{"formula": "tetragonal EuMgSiO4", "sg": "No. 82", "xc": "DFT-r2SCAN", "E_f [eV/atom]": -3.04}
{"formula": "monoclinic LuOF", "sg": "No. 11", "xc": "DFT-HSE06", "E_f [eV/atom]": -3.96}
{"formula": "tetragonal CoOsSbO6", "sg": "No. 102", "xc": "DFT-r2SCAN", "E_f [eV/atom]": -1.31}
{"formula": "triclinic Li4GeO4", "sg": "No. 2", "xc": "DFT-r2SCAN", "E_f [eV/atom]": -2.12}
{"formula": "trigonal Na2TeI6", "sg": "No. 163", "xc": "r2SCAN+rVV10", "E_f [eV/atom]": -0.73}
{"formula": "TmO(OH)", "sg": "P21/m", "xc": "optB86b-vdW", "E_f [eV/atom]": -2.84}
{"formula": "PbCN2", "sg": "R3", "xc": "r2SCAN+rVV10", "E_f [eV/atom]": 0.06}
{"formula": "BaGa2Se4", "sg": "I-4", "xc": "r2SCAN+rVV10", "E_f [eV/atom]": -1.22}
{"formula": "K2AgInF6", "sg": "Fm-3m", "xc": "DFT-r2SCAN", "E_f [eV/atom]": -2.58}
{"formula": "CaCdGe", "sg": "P-62m", "xc": "DFT-r2SCAN", "E_f [eV/atom]": -0.58}
{"formula": "hexagonal Lu3O3(BO3)", "sg": "No. 176", "xc": "DFT-PBE", "E_f [eV/atom]": -3.20}
{"formula": "tetragonal BaFeO2", "sg": "No. 139", "xc": "r2SCAN+U", "E_f [eV/atom]": -2.19}
{"formula": "NaBiO2", "sg": "P42mc", "xc": "r2SCAN+rVV10", "E_f [eV/atom]": -1.46}
{"formula": "Mg4Mn5(AsO4)6", "sg": "P21/c", "xc": "DFT-r2SCAN", "E_f [eV/atom]": -1.93}
{"formula": "monoclinic SrTaF7", "sg": "No. 11", "xc": "DFT-r2SCAN", "E_f [eV/atom]": -3.83}
{"formula": "monoclinic PrSeS", "sg": "No. 14", "xc": "DFT-r2SCAN", "E_f [eV/atom]": -1.93}